When KNbO2 (space group #160) is calculated with PBEsol (remark: without LO-TO splitting), the highest zone-center phonon is 624 cm⁻¹.
We ran PBEsol on Na2CsNbO4 (space group #121) (-3% biaxial strain in the (001) plane) (remark: without LO-TO splitting) and found that its highest zone-center phonon is 809 cm⁻¹.
When BaLaAu2Sn2 (space group #164) is calculated with r2SCAN, the formation energy is -0.9 eV per atom.
We ran r2SCAN on LiCaCoH6 (space group #216) (-1% biaxial strain in the (110) plane) (remark: without LO-TO splitting) and found that its highest zone-center phonon is 1912 cm⁻¹.